Simulation summary

ωB97X-D3(BJ) gives gaseous V(NH2)4⁺ (singlet, cation of: tetraamidovanadium) a Hirshfeld partial charge on vanadium of 0.64 e and a Hirshfeld fragment charge of each amide (NH2) ligand of 0.09 e.

ωB97X-D3(BJ) predicts that gaseous VS2 (name: vanadium disulfide) has a Hirshfeld partial charge on vanadium of 0.49 e, a q_Hirshfeld per S atom of -0.25 e, a Hirshfeld Nα − Nβ for the V atom of 1.38 and a Hirshfeld spin population on each S atom of -0.19.

ωB97X-D3(BJ) predicts that gaseous VCl3(OEt)⁺ (singlet, cation of: trichloro(ethoxo)vanadium) has a Hirshfeld partial charge on vanadium of 0.53 e, a q_Hirshfeld per Cl atom of 0.07 e and a net charge on the OC2H5 ligand from Hirshfeld population analysis of 0.25 e.

ωB97X-D3(BJ) gives gaseous VMe (name: methylvanadium) a Hirshfeld partial charge on vanadium of 0.26 e, a methyl ligand charge (Hirshfeld) of -0.26 e, a Hirshfeld Nα − Nβ for the V atom of 3.94 and a Hirshfeld-partitioned spin population of the methyl fragment of 0.06.

ωB97X-D3(BJ) predicts that gaseous VF3 (name: vanadium trifluoride) has a Hirshfeld partial charge on vanadium of 0.72 e, a least positive Hirshfeld charge at a single F center of -0.25 e, a most positive F net atomic charge by Hirshfeld partitioning of -0.23 e, a Hirshfeld Nα − Nβ for the V atom of 1.92, a lowest integrated spin density on a single F atom (Hirshfeld partitioning) of 0.00 and a maximum Hirshfeld spin population on a single F atom of 0.04.

ωB97X-D3(BJ) predicts that gaseous V(OMe)3⁺ (doublet, cation of: trimethoxovanadium) has a Hirshfeld partial charge on vanadium of 0.79 e, a Hirshfeld charge per OMe ligand of 0.07 e, a Hirshfeld Nα − Nβ for the V atom of 1.07 and a ρ_spin(Hirshfeld) per OMe ligand of -0.02.

ωB97X-D3(BJ) gives gaseous VBr2⁺ (triplet, cation of: vanadium dibromide) a Hirshfeld partial charge on vanadium of 0.75 e, a q_Hirshfeld per Br atom of 0.12 e, a Hirshfeld Nα − Nβ for the V atom of 2.15 and a Hirshfeld spin population on each Br atom of -0.08.

ωB97X-D3(BJ) gives gaseous V(OiPr)⁻ (quartet, anion of: isopropoxovanadium) a Hirshfeld partial charge on vanadium of -0.56 e, a Hirshfeld charge on the isopropoxide ligand of -0.44 e, a Hirshfeld Nα − Nβ for the V atom of 2.97 and a Hirshfeld spin on the isopropoxo ligand of 0.04.

ωB97X-D3(BJ) gives gaseous V(NH2)3⁻ (quartet, anion of: triamidovanadium) a Hirshfeld partial charge on vanadium of 0.10 e, a Hirshfeld fragment charge of each amide (NH2) ligand of -0.37 e, a Hirshfeld Nα − Nβ for the V atom of 2.81 and a net Hirshfeld spin per NH2 fragment of 0.06.

ωB97X-D3(BJ) gives gaseous V(NMe2)3 (name: tris(dimethylamido)vanadium) a Hirshfeld partial charge on vanadium of 0.41 e, a net Hirshfeld charge of each dimethylamido group of -0.12 e, a Hirshfeld Nα − Nβ for the V atom of 1.97 and a Hirshfeld spin population of each N(CH₃)₂ group of -0.01.

ωB97X-D3(BJ) gives gaseous VOBr⁺ (doublet, cation of: bromooxovanadium) a Hirshfeld partial charge on vanadium of 1.03 e, a Hirshfeld partial charge on oxygen of -0.14 e, a Hirshfeld partial charge on bromine of 0.11 e, a Hirshfeld Nα − Nβ for the V atom of 1.12, a Hirshfeld Nα − Nβ for the O atom of -0.11 and a Hirshfeld Nα − Nβ for the Br atom of -0.01.

ωB97X-D3(BJ) predicts that gaseous VO (name: vanadium monoxide) has a Hirshfeld partial charge on vanadium of 0.38 e, a Hirshfeld partial charge on oxygen of -0.38 e, a Hirshfeld Nα − Nβ for the V atom of 3.15 and a Hirshfeld Nα − Nβ for the O atom of -0.15.

ωB97X-D3(BJ) gives gaseous VCl3I⁻ (triplet, anion of: trichloroiodovanadium) a Hirshfeld partial charge on vanadium of 0.19 e, a q_Hirshfeld per Cl atom of -0.29 e, a Hirshfeld partial charge on iodine of -0.31 e, a Hirshfeld Nα − Nβ for the V atom of 1.83, a Hirshfeld spin population on each Cl atom of 0.04 and a Hirshfeld Nα − Nβ for the I atom of 0.03.

ωB97X-D3(BJ) gives gaseous VO(OMe)2⁻ (triplet, anion of: dimethoxooxovanadium) a Hirshfeld partial charge on vanadium of 0.32 e, a Hirshfeld charge on the terminal O atom bonded to the central V of -0.53 e, a Hirshfeld charge per OMe ligand of -0.40 e, a Hirshfeld Nα − Nβ for the V atom of 1.95, a Hirshfeld spin population of the monatomic O ligand on the central V of -0.07 and a ρ_spin(Hirshfeld) per OMe ligand of 0.06.

ωB97X-D3(BJ) gives gaseous V(SH)4⁻ (triplet, anion of: tetrakis(sulfanyl)vanadium) a Hirshfeld partial charge on vanadium of 0.15 e, a Hirshfeld charge on each SH ligand of -0.29 e, a Hirshfeld Nα − Nβ for the V atom of 1.86 and a Hirshfeld spin population on each sulfanyl ligand of 0.03.

ωB97X-D3(BJ) gives gaseous VO(OMe)3⁻ (doublet, anion of: trimethoxooxovanadium) a Hirshfeld partial charge on vanadium of 0.47 e, a Hirshfeld charge on the terminal O atom bonded to the central V of -0.46 e, a lowest net charge (Hirshfeld) on an individual methoxido ligand of -0.35 e, a highest Hirshfeld charge on a methoxy ligand of -0.33 e, a Hirshfeld Nα − Nβ for the V atom of 0.95 and a Hirshfeld spin population of the monatomic O ligand on the central V of -0.05.